Task: estimate the MGGAC result for LaAs$_2$ (space group P2$_1$/c).
Answer: calculated energy gap 0.57 eV

Task: estimate the sX-LDA result for a (100) surface slab of ordered Cd$_{0.6}$Zn$_{0.4}$S (around 8 Å thick, {110} surface in the parent cubic setting, substitutional Se on the outermost S sites).
Answer: calculated energy gap 2.37 eV